Computed values

r2SCAN meta-GGA run on HfRuIr₆ (P4/mmm) finished: mean Bader atomic volume of hafnium = 10.8 Å3, mean Bader atomic volume of ruthenium = 12.6 Å3, mean Bader atomic volume of iridium = 15.7 Å3
r2SCAN meta-GGA run on LaAgZn2 (F-43m) finished: mean Bader atomic volume of lanthanum = 21.6 Å3, mean Bader atomic volume of silver = 23.0 Å3, mean Bader atomic volume of zinc = 19.8 Å3